Computed values

We ran DFT-r2SCAN on Na6Ru3O10 in C2 and found that its enthalpy of formation is -1.51 eV per atom.

We ran DFT-r2SCAN on BaB2O3F2 in P31m, trigonal and found that its enthalpy of formation is -3.18 eV per atom.

When HfNdN2 in R-3m, rhombohedral is calculated with DFT-PBE, the enthalpy of formation is -1.55 eV per atom.

When RbZnSb in P213 is calculated with DFT-r2SCAN, the enthalpy of formation is -0.41 eV per atom.

We ran r2SCAN+U on CoOF in Pmn21 and found that its enthalpy of formation is -1.60 eV per atom.

We ran DFT-r2SCAN on cubic double perovskite AuBiCs2Br6 and found that its enthalpy of formation is -1.19 eV per atom.

When Pb2SbTe2 in R-3m is calculated with r2SCAN+rVV10, the enthalpy of formation is -0.34 eV per atom.

We ran DFT-PBE on CoNbB2 in Pnma, orthorhombic and found that its enthalpy of formation is -0.64 eV per atom.

We ran r2SCAN+rVV10 on Cs2HfHgPo4 in I-42m and found that its enthalpy of formation is -0.71 eV per atom.

When AuPbI3 in R-3, rhombohedral is calculated with r2SCAN+rVV10, the enthalpy of formation is -0.39 eV per atom.

When Ca3Co7Ni2B6 in Cmmm is calculated with DFT-r2SCAN, the enthalpy of formation is -0.24 eV per atom.

We ran DFT-r2SCAN on Na4MgSi2Se6 in C2 and found that its enthalpy of formation is -1.13 eV per atom.

We ran DFT-HSE06 on BiOF in C2/m, monoclinic and found that its enthalpy of formation is -1.75 eV per atom.

We ran DFT-PBEsol on hollandite Cr4KO8 and found that its enthalpy of formation is -2.02 eV per atom.

When Rb4Pb2Ti3O7 in P-1 (no spin) is calculated with r2SCAN+rVV10, the enthalpy of formation is -2.36 eV per atom.

We ran r2SCAN+rVV10 on Cs2SrV4O12 in P4/mmm and found that its enthalpy of formation is -2.72 eV per atom.